DFT results

According to PBEsol, rock-salt SrO (space group Fm-3m) (-2.4% biaxial strain in the (110) plane) has a static dielectric constant ε_0 of 18.0. In the lab, unstrained SrO (cubic, Fm-3m) shows a static permittivity of 13.3.

According to LDA, Cs₂SeI₄ (space group I4/mmm) has a static dielectric constant ε_0 of 7.6.

At the r2SCAN level, ZnS (space group R3m) (lattice fixed to that of ZnSe) shows a static dielectric constant ε_0 of 11.1. When unstrained ZnS (sphalerite, F-43m) is measured, the static permittivity is 8.3 (mineral).

According to r2SCAN+D4, Mg2C (space group Fm-3m) has a static dielectric constant ε_0 of 15.0.

According to LDA, BaSr₂O₃ (space group Immm) has a static dielectric constant ε_0 of 36.0.

At the PBEsol level, KCsLi₂S₂ (space group P4mm) shows a static dielectric constant ε_0 of 8.6.

According to r2SCAN+D3(BJ), Ca2VAsO7 (space group Cm) (+1% uniaxial strain along [100]) has a static dielectric constant ε_0 of 8.3.

At the r2SCAN level, BaPbO₃ (space group C2/m) shows a static dielectric constant ε_0 of 14.5.

At the PBEsol level, Al₂STe₂ (space group I4₁md) shows a static dielectric constant ε_0 of 7.8.

At the PBEsol level, SrSb₂SnO₆ (space group R3) (+3% uniaxial strain parallel to [0001]) shows a static dielectric constant ε_0 of 8.7.

At the PBEsol level, ZrIrSb (space group F-43m) shows a static dielectric constant ε_0 of 22.0.

At the PBEsol level, MgCdZn₃S₅ (space group R3m) (uniaxial ε_[11̄00] = +2%, ε_⊥ = 0) shows a static dielectric constant ε_0 of 9.0.

According to r2SCAN+D3(BJ)-ATM, Cs₂Rb₂Li₂BiSb (space group Pm) (remark: doubtful) has a static dielectric constant ε_0 of 10.8.

At the PBEsol level, K₃La₃S₃TeSe₂ (space group Cm) shows a static dielectric constant ε_0 of 13.0.

According to PBEsol, Pb₃ZnS₃Te (space group R3m) has a static dielectric constant ε_0 of 27.3.

According to PBEsol, AgMgZnGaS₄ (space group I4̄) has a static dielectric constant ε_0 of 8.7.

According to PBEsol, Ba₂OTe (space group P4/nmm) (shear strain of +1.5% between the [001] and [100] directions) has a static dielectric constant ε_0 of 17.3.

At the r2SCAN level, Cs₂AgRhF₆ (space group Fm3̄m) shows a static dielectric constant ε_0 of 6.7.

According to PBEsol, ZnO (space group I4/m) (remark: doubtful) has a static dielectric constant ε_0 of 8.0. In experiments on ZnO (P63mc), the static permittivity is 8.8 (longitudinal-mode transducer).

At the r2SCAN level, PbZn₃Se₂Te₂ (space group Amm2) shows a static dielectric constant ε_0 of 16.6.

At the r2SCAN level, MgSiF6 (space group Fm-3m) shows a static dielectric constant ε_0 of 4.2.

At the PBEsol level, Cs₂PbBr₄ (space group C2/m) (ε_biax = +2% in the (010) plane) shows a static dielectric constant ε_0 of 11.9.

According to r2SCAN, LiS (space group P-1) has a static dielectric constant ε_0 of 8.8.

At the PBEsol level, BaSrMgMoO6 (space group F-43m) shows a static dielectric constant ε_0 of 32.6.

At the PBEsol level, ZnBr₃ (space group C2) shows a static dielectric constant ε_0 of 6.2.

According to PBEsol, Ba2InO3Cl (space group P4/nmm) has a static dielectric constant ε_0 of 25.3.

At the PBEsol level, Mg₄HfSiO₈ (space group F4̄3m) shows a static dielectric constant ε_0 of 9.6.

At the PBEsol level, KP₃ (space group I4/mcm) (remark: doubtful) shows a static dielectric constant ε_0 of 9.4.

According to r2SCAN, NaScPb₂O₆ (space group R3) (ε_biax = +1% in the (101̄0) plane, all other strains zero) has a static dielectric constant ε_0 of 15.9.

According to r2SCAN, Cs₂Cd₂SSe₂ (space group C2/m) (lattice fixed to that of Rb₂Cd₂SSe₂) has a static dielectric constant ε_0 of 10.2.

According to r2SCAN, CsNaSeF₆ (space group P312) (ε_biax = -1% in the (0001) plane) has a static dielectric constant ε_0 of 11.8.

According to r2SCAN+D3(BJ)-ATM, 2H-ScCuO₂ (-3% uniaxial strain parallel to [11̄00]) has a static dielectric constant ε_0 of 12.1.